Calculated properties

## a free-standing (011) film of 8 cation layers cut from polar orthorhombic (Pca21) HfO2, polar axis c, with 1 × (O replaced by NH) on each face per 37 Å² cell
HSE06 on r2SCAN+rVV10 geometries results
remark: not checked against measurements; the bare film is only metastable; it may have no barrier to the lower form; sensitive to the arrangement of H; only metastable
change in ionisation energy from the bare film (from the bulk band edge, mean of both faces): -0.18 eV

## a free-standing (011) film of 8 cation layers cut from polar orthorhombic (Pca21) ZrO2, polar axis c, with 3 × (O replaced by NH) on each face per 38 Å² cell
one-shot HSE06 on r2SCAN+rVV10 orbitals and geometries results
remark: not checked against measurements; the bare film is only metastable; sensitive to the arrangement of H
change in ionisation energy from the bare film (from the bulk band edge, mean of both faces): -0.89 eV

## a free-standing (110) film of 6 cation layers cut from tetragonal (P42/nmc) Hf0.5Zr0.5O2, indexed on a 3.6 × 3.6 × 5.2 Å cell, Hf and Zr in alternate planes, with 1 HF taken up on each face per 26 Å² cell
r2SCAN+rVV10 results
remark: not checked against measurements; the bare film is only metastable; it may have no barrier to the lower form; sensitive to the arrangement of H; only metastable
change in ionisation energy from the bare film (from the bulk band edge, mean of both faces): -0.04 eV